Calculated properties

aqueous W–O cleavage reaction between NH2OH (reacting at its O site) and WO2(OH)-OWO2OH (a molecular model of WO3), pathway other than the lowest located, new ligand first coordinates at the metal center, 3 additional waters treated explicitly, 1 molar etchant
functional: ωB97M-V/C-PCM//B3LYP-D4
remark: this method missed its lab check; the metal has fewer neighbors than in many solids, so may react far more easily than its film; the metal may hold too few waters; ωB97M-V's barriers on metals are below measured ones; forms with a further bridge, which can be much lower, were left out
Gibbs energy barrier at 25 °C (largest rise from the reactants or any minimum reached first): 113.3 kJ/mol

cleavage of the Ge–O bond by H2O2 (O–O bond retained) in water for the GeCl3-OGeH3 cluster model of GeO2, 1 M etchant, 3 more waters treated explicitly, associative channel
functional: ωB97M-V/C-PCM//B3LYP-D4
remark: this method missed its lab check
Gibbs energy barrier at 25 °C (largest rise from the reactants or any minimum reached first): 60.5 kJ/mol
log10 of the Eyring rate per bond in s⁻¹ (25 °C, 1 mol/L of etchant): 2.2

N(CH3)4⁺-assisted Si–O cleavage by aqueous OH⁻ in the Si(OH)F2-OSiH3 model of SiO2, associative reaction path, 1 M etchant as a preformed complex, 3 added explicit waters
functional: PBE0-D3(BJ)/SMD//B3LYP-D4
remark: this method missed its lab check
Gibbs energy barrier at 25 °C (largest rise from the reactants or any minimum reached first): 57.8 kJ/mol
log10 of the Eyring rate per bond in s⁻¹ (25 °C, 1 mol/L of preassociated etchant): 2.7

the aqueous cleavage of the Ge-O bond of Ge(OH)3-OGeH3 (a cluster model of GeO2) by H2O2 (keeping its O-O bond), 3 further explicit waters, etchant at 1 mol/L, associative path
functional: ωB97M-V/C-PCM//B3LYP-D4
remark: this method missed its lab check
Gibbs energy barrier at 25 °C (largest rise from the reactants or any minimum reached first): 52.4 kJ/mol
log10 of the Eyring rate per bond in s⁻¹ (25 °C, 1 mol/L of etchant): 3.6